substitutional Cu on the Si site at the Si-terminated CoSi₂(111)/β-Si₃N₄(0001) coincidence interface (one solute atom per 0.49 nm², matched at 4:1 surface cells, rotated by 0°, Si3N4 strained by -1.2% and -1.2%) was studied in RPBE (remark: the same calculation in r2SCAN missed its lab check; an idealized interface, with no sites tried inside the Si3N4; the fracture surfaces are metastable), where its Rice-Wang change in the work of separation per solute atom (negative if embrittling) (solute on the CoSi2 fracture surface) equals 0.36 eV.
Within transition-state theory on ωB97M(2)//PBE0-D3(BJ), the gas-phase reaction Rh(iPr-amd)(chd) + NH3 → Rh(NH2)(chd) + HiPr-amd (chd: 1,3-cyclohexadiene, iPr-amd: N,N'-diisopropylacetamidinato) (remark: not checked against measurements; the saddle lies below the separated products; the barrier from the reactants' complex may be much higher) is found to have a log10 of the rate per molecule in s⁻¹ under 100 Pa of the co-reactant (200 °C) of -4.2, a log10 of the rate per molecule in s⁻¹ under 100 Pa of the co-reactant (300 °C) of -1.8 and a log10 of the rate per molecule in s⁻¹ under 100 Pa of the co-reactant (400 °C) of -0.1.
A Zn atom (bonded to 4 O; 2.28 Å from the defect) at interstitial H (charge -1; as a hydroxyl; nearest metals Zn at 2.3 Å, Zn at 2.4 Å, Zn at 2.4 Å, Zn at 2.5 Å and In at 2.8 Å) in a-InZnO (In:Zn = 1:5) was studied in r²SCAN (remark: such values missed their lab check; a learned potential made the glass; it may ionize in a larger cell; metals trap two of the electrons, and in HSE06 such forms are almost never as stable as charge +1), where its quadrupole coupling C_Q of ⁶⁷Zn equals -7.9 MHz and its field-gradient asymmetry η equals 0.29.
the isolated neutral Al–Mn diatomic system (lowest electronic state found, head-on collision, by centre-of-mass energy) was studied in scalar-relativistic Hartree-Fock (remark: not checked against measurements), where its distance of closest approach (at 3000 eV) equals 0.2869 Å.